Calculated properties

## rhombohedral ScInSeTe2 (R-3m), R-3m ordered phase, 33% dissimilar pairs
MACE-MPA-0 (machine-learned potential) results
remark: doubtful: it includes the strain energy of another functional's geometry
energy relative to the R-3m ordering with 0% unlike pairs: 10.88 meV per atom